RbAuPuSe3 [#63] by r2SCAN+rVV10 shifted to the HSE06 gap -> refractive index at long wavelengths 3.09, electronic permittivity 9.53, refractive index at 589 nm 2.12, birefringence at long wavelengths 0.989, birefringence at 589 nm 1.299, onset of direct absorption at 1 per μm 0.91 eV
Rb3Np2O5F2 [#139] by r2SCAN shifted to the HSE06 gap -> refractive index at long wavelengths 1.89, electronic permittivity 3.59, refractive index at 589 nm 2.00, birefringence at long wavelengths 0.187, birefringence at 589 nm 0.255, onset of direct absorption at 1 per μm 2.74 eV
AgSbSe [#62] by r2SCAN+rVV10 shifted to the HSE06 gap -> refractive index at long wavelengths 3.48, electronic permittivity 12.1, refractive index at 589 nm 3.42, birefringence at long wavelengths 0.305, birefringence at 589 nm 0.222, onset of direct absorption at 1 per μm 0.77 eV
Na4Ag2BiP [#38] by r2SCAN shifted to the HSE06 gap -> refractive index at long wavelengths 3.23, electronic permittivity 10.4, refractive index at 589 nm 3.89, birefringence at long wavelengths 0.743, birefringence at 589 nm 1.700, onset of direct absorption at 1 per μm 1.46 eV